At the DFT-PBEsol level, CdCuO2 (Pmc21) shows a calculated band gap of 0.0 eV. According to PW91, a freestanding sheet of HfZrS4 (ε_biax = -3% in plane) has a calculated band gap of 0.8 eV. According to HSE06@PBE, orthorhombic CaCO3 (Pnma) (+0.8% biaxial strain parallel to (001)) has a calculated band gap of 7.1 eV. According to DFT-HSE06, tetragonal NaLaSbI (P4/mmm) has a calculated band gap of 0.3 eV.